Simulation summary

[r2SCAN+SOC] Cu3Sn (P63/mmc), (11-20) surface, 11.0 Å film: electron work function = 4.62 eV
[GGA-PBEsol] NbWMn4 (P-3m1), (10-10) surface, 8.1 Å film: electron work function = 4.31 eV
[LDA] Ti3Ru (Immm), (010) surface, 6.7 Å film: electron work function = 4.70 eV
[HSEsol] Ti4Nb3 (No. 139), (101) face, d_slab = 9.7 Å: electron work function = 3.58 eV